{"compound": "Ba2IrAgN", "space_group": "P4/mmm", "system": "neutral N vacancy, 30-atom cell, from the pure elements", "method": "PET-OMAD-S (machine-learned potential)", "formation energy [eV]": 3.5}
{"compound": "VSi2", "space_group": "I4/mmm", "system": "neutral H interstitial, 27-atom cell, V-rich", "method": "OFR2", "remark": "doubtful: it includes the strain energy of another functional's geometry", "formation energy [eV]": 0.4}
{"compound": "MnCl4", "space_group": "C2/c", "system": "neutral Mn vacancy, 30-atom cell, Mn-rich", "method": "DFT-r2SCAN", "remark": "doubtful: it includes the strain energy of another functional's geometry", "formation energy [eV]": 6.8}
{"compound": "L12 ZrAl3", "space_group": "Pm-3m", "system": "neutral Zr-on-Al antisite, 32-atom cell, Al-rich", "method": "DFT-r2SCAN", "formation energy [eV]": 2.6}
{"compound": "TaW2N3", "space_group": "P3m1", "system": "neutral W vacancy (site 1 of 4), 48-atom cell, from the pure elements", "method": "DFT-PBEsol", "formation energy [eV]": 0.8}
{"compound": "ScNbSi", "space_group": "I4/mmm", "system": "neutral Si vacancy, 30-atom cell, from the pure elements", "method": "DFT-r2SCAN", "formation energy [eV]": 3.1}
{"compound": "Ba3O9Ti2Zr", "space_group": "Amm2", "system": "neutral O vacancy (next to 2 Ti), relative to the pure elements, supercell of 30 atoms", "method": "DFT-HSE06", "remark": "doubtful: it includes the strain energy of another functional's geometry", "formation energy [eV]": 6.0}
{"compound": "VNbW2O10", "space_group": "P4mm", "system": "neutral V-on-W antisite, 28-atom cell, from the pure elements", "method": "r2SCAN+D3(BJ)", "remark": "doubtful: it includes the strain energy of another functional's geometry", "formation energy [eV]": -1.5}
{"compound": "AsIn6N5", "space_group": "P31m", "system": "neutral In vacancy (site 3 of 3), relative to the pure elements, supercell of 36 atoms", "method": "DFT-PBEsol", "formation energy [eV]": 3.1}
{"compound": "GeNi4SiSr2", "space_group": "P-3m1", "system": "neutral Si antisite on the Ni site (next to 3 Ge and 3 Ni), relative to the pure elements, supercell of 32 atoms", "method": "DFT-r2SCAN", "formation energy [eV]": 0.1}
{"compound": "MoNbO4", "space_group": "I-4m2", "system": "neutral O vacancy (next to 1 Mo and 2 Nb), relative to the pure elements, supercell of 30 atoms", "method": "DFT-PBEsol", "formation energy [eV]": 5.0}
{"compound": "In5As4Sb", "space_group": "Cm", "system": "neutral In interstitial, 30-atom cell, from the pure elements", "method": "vdW-DF-C09", "remark": "doubtful: it includes the strain energy of another functional's geometry", "formation energy [eV]": 2.2}
{"compound": "Al4Ca2PdPt3", "space_group": "P-4m2", "system": "neutral Ca antisite on the Al site (site 3 of 3), relative to the pure elements, supercell of 30 atoms", "method": "DFT-PBEsol", "formation energy [eV]": 1.6}
{"compound": "MgPdPt6", "space_group": "Fm-3m", "system": "neutral Pt vacancy, relative to the pure elements, supercell of 32 atoms", "method": "PET-OMAD-S (machine-learned potential)", "formation energy [eV]": 1.6}
{"compound": "Ca2Pt3RhSi4", "space_group": "P-4m2", "system": "neutral Si vacancy (site 1 of 3), relative to the pure elements, supercell of 40 atoms", "method": "PET-MAD-S 1.6 (machine-learned potential)", "formation energy [eV]": 1.1}
{"compound": "Al5As3Se3", "space_group": "Pm", "system": "neutral As interstitial, relative to the pure elements, supercell of 33 atoms", "method": "DFT-r2SCAN", "formation energy [eV]": 2.3}